DFT results

We ran HSE on BaSrCa4P2Sb2 (I4mm) and found that its lattice parameter a is 7.460 Å, its cell parameter along the c axis is 13.23 Å, its volumetric mass density is 3.115 g/cm3 and its mean nearest-neighbour (NN) spacing is 2.897 Å.
When Rh4Zr4Sb3As (#215) is calculated with HSE, the computed VBM–CBM gap is 1.64 eV.